{"formula": "initially bare Cu2O(111), after adsorbing 9.7 HCl per nm²", "case": "1.24 nm² cell", "xc": "HSE06//r2SCAN+rVV10", "remark": "a rebuilt layer, which a real surface needn't reach", "E_VBM − E_vac for the upper half of the slab [eV]": -6.27, "LUMO energy of the top half of the slab with respect to the vacuum level [eV]": -3.75}